LDA predicts that damiaoite (PtIn$_2$) has a density of electronic states g(E) within roughly 0.4 eV on either side of the Fermi level of 0.369 states/eV per atom.
HSE06 gives a neutral missing nitrogen atom (VN) (next to 6 W) in NbW$_4$CrN$_6$ [#187] (48-atom supercell, elemental reference states) (remark: not the ground state; doubtful: it includes the strain energy of another functional's geometry) a defect formation energy of 0.11 eV.
PBEsol+DMFT gives ruthenium incorporated on the vanadium sublattice ($\mathrm{Ru_{V}}$) in trirutile Ta$_2$VO$_6$ (on 1 of 4 sublattice sites) (remark: not the ground state) a max. long-lived d moment (PM state) of 2.894 μB and a maximum instantaneous local moment of a d shell of 2.995 μB.
r²SCAN gives a neutral missing hafnium atom (VHf) (next to 3 C and 3 N) in Hf$_2$TaC$_2$N [#156] (54-atom host supercell) a density of electronic states g(E) within roughly 0.4 eV on either side of the Fermi level of 0.211 states/eV per atom.
PET-OMat-S (machine-learned potential) predicts that MnFeAl [#129] has a ΔE$_f$ of -0.25 eV per atom.
mBEEF predicts that indium incorporated on the yttrium sublattice (InY) in Y$_2$MnS$_4$ [#141] (on 1 of 8 sublattice sites) has a calculated largest energy gap near the Fermi level of 1.821 eV and a calculated energy of the lowest unoccupied state relative to the highest occupied state of 1.821 eV.
r²SCAN predicts that a (10$\bar{1}$1) slab of Ta$_2$C [#162] (slab thickness = 10.1 Å) has a density of electronic states g(E) within roughly 0.2 eV on either side of the Fermi level of 0.433 states/eV per atom.
LDA gives Sc$_3$ZrGa$_{12}$ [#123] a density of electronic states g(E) within roughly 0.4 eV on either side of the Fermi level of 0.369 states/eV per atom.